Computed values

* Tl4V2O7 (space group P-3m1), +2% uniaxial strain along [1-100], other dimensions held: PET-MAD-S 1.6 (machine-learned potential) energy relative to the unstrained cell 1.171 meV/atom, uniaxial stress, positive in tension 0.966 GPa
* trigonal Ga2NAs (space group P3m1, No. 156), (0001)-plane biaxial strain: +2.4%: r2SCAN meta-GGA energy relative to the unstrained cell 11.44 meV/atom, mean in-plane stress, positive in tension 4.314 GPa
* monoclinic ordered In0.125Al0.875N (space group Cm, No. 8), uniaxial ε_[100] = +1.6%, ε⊥ = 0: PET-OMat-S (machine-learned potential) energy relative to the unstrained cell 2.903 meV/atom, uniaxial stress, positive in tension 5.136 GPa
* rhombohedral Pb5Sn2S5Se2 (space group R3m, No. 160), +3% (10-10) biaxial strain, out-of-plane dimension fixed: DFT-LDA energy relative to the unstrained cell 16.95 meV/atom, mean in-plane stress, positive in tension 3.168 GPa
* tetragonal CrTaO4 (space group I4_1md, No. 109), +3% (001) biaxial strain, out-of-plane dimension fixed: SevenNet-0 (machine-learned potential) energy relative to the unstrained cell 25.23 meV/atom, mean in-plane stress, positive in tension 10.95 GPa
* GeSiN2O (space group Cc), +1% uniaxial strain along [010]: BLYP energy relative to the unstrained cell 0.710 meV/atom, uniaxial stress, positive in tension 1.626 GPa
* TiNbN2 (space group P4/mmm), -1.6% uniaxial strain along [001]: DFT (PBEsol) energy relative to the unstrained cell 5.318 meV/atom, uniaxial stress, positive in tension -11.31 GPa
* trigonal Cd6S3SeTe2 (space group P3m1, No. 156), (11-20)-plane biaxial strain: +2%: Stillinger-Weber (force field) energy relative to the unstrained cell 7.074 meV/atom, mean in-plane stress, positive in tension 1.969 GPa
* Hf4ZrSe10, sheet, +2.4% biaxial strain in its plane: r2SCAN meta-GGA energy relative to the unstrained cell 12.42 meV/atom, mean in-plane stress, positive in tension 1.962 N/m
* CuIn2SnO6 (space group P-6m2), +1% biaxial strain in the (0001) plane, other dimensions held: CHGNet 0.3.0 (machine-learned potential) energy relative to the unstrained cell 2.517 meV/atom, mean in-plane stress, positive in tension 2.986 GPa
* InGaSSe (space group P-6m2), -2% uniaxial strain along [0001]: DFT-LDA energy relative to the unstrained cell 1.504 meV/atom, uniaxial stress, positive in tension -0.878 GPa
* trigonal ordered Mg0.5Zn0.5O (space group P3m1, No. 156), +1.5% (0001) biaxial strain, out-of-plane dimension fixed: LDA+U energy relative to the unstrained cell 4.234 meV/atom, mean in-plane stress, positive in tension 4.811 GPa
* Cd2Zn3S5 (space group R3m), +3.6% biaxial strain in the (0001) plane, other dimensions held: Stillinger-Weber (force field) energy relative to the unstrained cell 33.02 meV/atom, mean in-plane stress, positive in tension 6.354 GPa
* trigonal Al4TeSeS2 (space group P3m1, No. 156), +1.5% (0001) biaxial strain, out-of-plane dimension fixed: PBE+D3(BJ) energy relative to the unstrained cell 3.839 meV/atom, mean in-plane stress, positive in tension 1.696 GPa
* BiSbSe3, 2D slab, biaxial in-plane strain ε = +4.8%: SevenNet-0 (machine-learned potential) energy relative to the unstrained cell 23.74 meV/atom, mean in-plane stress, positive in tension 2.431 N/m
* Sr2Fe2OS2F2 (space group I4/mmm), +2% uniaxial strain along [100]: PET-OMat-S (machine-learned potential) energy relative to the unstrained cell 2.257 meV/atom, uniaxial stress, positive in tension 2.070 GPa
* orthorhombic TiSi2O6 (space group C222, No. 21), +3% (001) biaxial strain, out-of-plane dimension fixed: DFT-LDA energy relative to the unstrained cell 19.19 meV/atom, mean in-plane stress, positive in tension 6.504 GPa
* Au3Cu3Sn2 (space group Amm2), +3% shear strain between [010] and [100]: PET-OMat-S (machine-learned potential) energy relative to the unstrained cell 0.637 meV/atom, shear stress 0.394 GPa
* tetragonal Pb2TiSnO6 (space group P4mm, No. 99), uniaxial strain ∥ [110]: -1%: rVV10 energy relative to the unstrained cell 0.698 meV/atom, uniaxial stress, positive in tension -1.469 GPa
* W3MoO12 (space group P4), +2% uniaxial strain along [001], other dimensions held: DFT (PBEsol) energy relative to the unstrained cell 2.234 meV/atom, uniaxial stress, positive in tension 2.831 GPa
* LaYAl2O6 (space group P4/mmm), -1.5% biaxial strain in the (001) plane: DFT (PBE) energy relative to the unstrained cell 6.269 meV/atom, mean in-plane stress, positive in tension -6.264 GPa
* high-temperature clinoenstatite (MgSiO3) (space group C2/c), -3% biaxial strain in the (001) plane: DFT (PBE) energy relative to the unstrained cell 11.99 meV/atom, mean in-plane stress, positive in tension -5.530 GPa
* monoclinic Ti3NiSi4 (space group Pm, No. 6), (001)-plane biaxial strain: +2.25%: PET-MAD-S 1.6 (machine-learned potential) energy relative to the unstrained cell 8.564 meV/atom, mean in-plane stress, positive in tension 3.845 GPa
* trigonal Au2BiScO4 (space group P-3m1, No. 164), (0001)-plane biaxial strain: +0.75%: r2SCAN meta-GGA energy relative to the unstrained cell 0.552 meV/atom, mean in-plane stress, positive in tension 0.972 GPa